## AgTaNb2W4 [C2/m]
DFT (r2SCAN) results
electron-phonon mass enhancement parameter λ: 0.585
300 K electron mean free path: 4.637 nm

## InAl5N4As2 [R3], +0.8% biaxial strain in the (0001) plane
hybrid DFT (HSE06) results
computed bandgap energy: 1.49 eV

## ZrTaB4 [P6/mmm], 2 + 2 superlattice
WC results
density of states within about 0.4 eV of the Fermi energy: 0.198 states/eV per atom

## Hf2ZrSe6 [Cm]
DFT (r2SCAN) results
theoretical density: 6.598 g/cm3
mean nearest-neighbour (NN) spacing: 2.645 Å
a: 19.70 Å
b: 3.814 Å
lattice parameter c: 6.176 Å
angle between the a and c axes of the conventional cell: 90.69 degrees

## TaVSi2As2 [P4mm]
HISS results
atomic volume: 14.8 A^3/atom

## ordered In0.5Ga0.5F3 [R-3]
DFT (PBEsol) results
elastic stiffness constant C33: 87.87 GPa
elastic stiffness constant C44: 48.76 GPa
Hill-averaged Poisson ratio: 0.079
longitudinal wave velocity of the polycrystalline aggregate: 3.771 km/s
transverse sound velocity vt of the polycrystalline aggregate: 2.549 km/s
Debye temperature derived from elastic moduli: 349.4 K

## InFeCl6 [P-1]
DFT (PBEsol) results
remark: doubtful
reciprocal of the direction-averaged inverse hole effective mass: 1.431 m_e

## ordered Si0.5Sn0.25Ge0.25 [Cc], +1% uniaxial strain along [001]
MS-PBEl results
energy relative to the unstrained structure: 0.903 meV atom⁻¹
uniaxial normal stress (compression negative): 1.344 GPa

## KLiMg3O4 [Cm]
DFT (PBEsol) results
lowest optical-branch frequency at the BZ center (negative for an imaginary mode): 104.9 1/cm
average ε∞: 3.074
long-wavelength refractive index n∞ averaged over polarisation directions: 1.753

## Li3AsSe4 [P-43m]
DFT (r2SCAN) results
enthalpy of formation: -0.80 eV per atom

## SrAg2S2 [P-3m1]
hybrid DFT (HSE06) results
elastic stiffness constant C13: 38.07 GPa
elastic stiffness constant C33: 92.72 GPa
elastic stiffness constant C44: 25.54 GPa
Hill-averaged Poisson ratio: 0.295
longitudinal wave velocity of the polycrystalline aggregate: 4.149 km/s
transverse sound velocity vt of the polycrystalline aggregate: 2.235 km/s

## Zr3MnO [Pm-3m]
DFT (PBEsol) results
atomic volume: 16.8 A^3/atom

## CdBeSSe [Pmn21], +2.4% biaxial strain in the (001) plane
DFT (PBEsol) results
low-frequency dielectric constant: 9.7

## barium hexafluoronickelate(IV) [R-3m], +1% uniaxial strain along [1-100]
SevenNet-0+D3(BJ) (machine-learned potential) results
atomic volume: 13.9 A^3/atom

## ZnAt2 [P-3m1]
PET-MAD-S 1.6+D3(BJ) (machine-learned potential) results
lowest optical-branch frequency at the BZ center (negative for an imaginary mode): 43.48 1/cm

## titanium disulphide [Pca21], on the lattice of HfS2
PBEsol+DMFT results
largest paramagnetic-state d-shell local moment at long times: 0.000 μB
highest instantaneous on-site magnetic moment of the d electrons: 1.455 μB